First-principles data

Sr2CuO2Br [R-3m, no. 166], point defect F_{O}; hybrid DFT (HSE06); (1+/0) CTL above the VBM 3.15 eV; (1+/0) CTL below the CBM 1.04 eV; (0/1-) CTL above the VBM 3.16 eV; (0/1-) CTL below the CBM 1.03 eV
Al6Ge5 [R-3c, no. 167], point defect As_{Ge}, direct coordinates 0 0 0.14, Wyckoff symbol 12c; r²SCAN with HSE06 band edges; (1+/0) CTL above the VBM 0.82 eV; (1+/0) CTL below the CBM 0.00 eV